## NaCl-type SbY
GGA-PBE results
bulk modulus: 62 GPa
observed: bulk modulus = 66 GPa (NaCl type)

## HV$_2$ (I4$_1$/amd), +1% biaxial strain in the (100) plane
PET-MAD-S 1.6 (machine-learned potential) results
strain energy: 1.922 meV per atom
mean biaxial stress (tension positive): 3.205 GPa

## Hg$_3$MgTe$_5$Zn (Imm2), -0.75% biaxial strain in the (100) plane
PET-OMAD-S (machine-learned potential) results
average volume per atom: 32.7 Å³ per atom

## Sc2TiO5 (Cmc21)
GGA-PBEsol results
calculated minimum direct band gap: 3.329 eV

## BInN$_2$ (P$\bar{4}$m2)
PET-OMat-S+D3(BJ) (machine-learned potential) results
elastic modulus C$_{44}$: 116.3 GPa
Poisson's ratio from the Hill-averaged bulk and shear moduli: 0.276
polycrystalline longitudinal sound velocity: 7.442 km/s
isotropic aggregate V$_S$: 4.136 km/s
Debye temperature (elastic): 636.5 K

## Cs2CuAsBr6 (P4/mmm)
revTPSS results
remark: doubtful: it includes the strain energy of another functional's geometry
E$_f$: -1.02 eV atom⁻¹

## AsF$_6$K (R$\bar{3}$)
r²SCAN results
calculated energy band gap: 6.54 eV

## AuPb$_2$Sc (Fm$\bar{3}$m)
GGA-PBEsol results
average volume per atom: 23.3 Å³ per atom